Computed values

crystal & space group & case & method & remark & γ$_{surf}$ [J m-2] \\
\hline
CdAlSbS & R3m & (11$\bar{2}$0) face, 8.5 Å film & hybrid DFT (HSE06) & - & 0.44 \\
Ir$_2$CoPt & R3m & (11$\bar{2}$0) face, 8.1 Å film & MACE-MPA-0 (machine-learned potential) & - & 2.46 \\
MgIn$_6$Sn$_2$ & P$\bar{3}$m1 & (11$\bar{2}$0) face, 7.8 Å film & optB88-vdW & doubtful: it includes the strain energy of another functional's geometry & 0.38 \\
Ti2CO & I41/amd & (110) surface, 6.0 Å film & DFT (r2SCAN) & - & 2.93 \\
La$_3$Ni$_4$Si$_2$ & C2/m & (010) face, 6.0 Å film & r2SCAN+rVV10 & - & 1.61 \\
MgSc$_2$Ir & P4/mmm & (110) face, 13.2 Å film & DFT (r2SCAN) & - & 1.15 \\
ZrPdAg & I4mm & (110) face, 7.4 Å film & rev-vdW-DF2 & doubtful: it includes the strain energy of another functional's geometry & 1.60 \\
Hf5In & P-62m & (10-10) surface, 14.1 Å film & hybrid DFT (HSE06) & doubtful: it includes the strain energy of another functional's geometry & 2.23 \\
lithium orthotantalate (Li$_3$TaO$_4$) & C2/m & (010) face, 7.6 Å film & mBEEF & doubtful: it includes the strain energy of another functional's geometry & 1.40 \\
Pb$_4$SnSeTe$_4$ & I4mm & (110) face, 12.7 Å film & DFT (PBEsol) & - & 0.16 \\
MgY$_4$In$_3$ & I4/mmm & (100) face, 5.2 Å film & PET-MAD-S 1.6 (machine-learned potential) & - & 1.00 \\
YScInN$_3$ & P4/nmm & (100) face, 9.9 Å film & DFT (PBEsol) & - & 2.04 \\
Au3Cu & P63/mmc & (10-10) surface, 9.7 Å film & SevenNet-l3i5 (machine-learned potential) & - & 0.74 \\
MgSc$_4$PdCu$_2$ & R$\bar{3}$m & (11$\bar{2}$0) face, 7.0 Å film & DFT (r2SCAN) & - & 1.28 \\
WMo$_9$ & P4/mmm & (110) face, 8.9 Å film & r2SCAN+SOC & doubtful: it includes the strain energy of another functional's geometry & 3.09 \\
KRhTe$_2$ & P$\bar{3}$m1 & (10$\bar{1}$0) face, 17.7 Å film & HSE03+SOC & doubtful: it includes the strain energy of another functional's geometry & 0.38 \\